formula & symmetry & case & theory & median free path (heat carriers) [nm] & median speed (heat carriers) [km/s] & median lifetime (heat carriers) [ps] \\
\hline
trigonal Pt₂TlS₃ & P3̄m1, No. 164 & at 300 K & DFT-r2SCAN & 18 & 1.5 & 13 \\
M-type TaLuO₄ & - & at 600 K & DFT-r2SCAN & 8.3 & 2.6 & 3.0 \\
ThTe2I2 & C2/m & at 600 K & r2SCAN+rVV10 & 12 & 1.2 & 8.8 \\
monoclinic WScN₃ & P2₁/m, No. 11 & at 300 K & DFT-r2SCAN & 88 & 3.1 & 24 \\
trigonal TaAgTeO₆ & P3̄1c, No. 163 & at 300 K & DFT-r2SCAN & 8.1 & 2.1 & 4.3 \\
orthorhombic ThPr₂S₅ & Pnma, No. 62 & at 300 K & DFT-r2SCAN & 44 & 2.3 & 15 \\
orthorhombic Au₂V & Immm, No. 71 & at 300 K & DFT-r2SCAN & 27 & 2.0 & 14 \\
TlAgUSe3 & Cmcm & at 300 K & r2SCAN+rVV10 & 3.9 & 1.2 & 3.5 \\